{"compound": "dissociation of adsorbed CH₃CH(CH₃)CH₂C(CH₃)CH₃ into adsorbed CH₃CH(CH₃)CHC(CH₃)CH₃ and H on Ru(10-15)", "method": "RPBE//rev-vdW-DF2", "remark": "not checked against measurements", "ΔEr (each adsorbed species calculated separately) [eV]": -0.70}
{"compound": "the reaction CH2CCH* → CHCCH* + H* on Mo(111)", "method": "optB88-vdW//rev-vdW-DF2", "remark": "not checked against measurements", "ΔEr (each adsorbed species calculated separately) [eV]": -0.11}